DFT results

LAK gives TaSbO5 (Pmc21) a hole mass (harmonic mean over directions) of 2.118 m_e.